DFT results

crystal	symmetry	system	functional	remark	⁹¹Zr quadrupole coupling constant C_Q [MHz]	N↑ − N↓ in the atom's Voronoi cell [electrons]
monoclinic zirconium(IV) oxide	P21/c	hydrogen–oxygen defect pair (H_i–O_i), charge 0, spin 1/2, about C1 symmetry, nucleus: Zr with 7 O at 2.04 to 2.30 Å, 2.22 Å from the atom with the most spin	r²SCAN on HSE06 geometries	this charge is never the stable one	-35.0	-0.011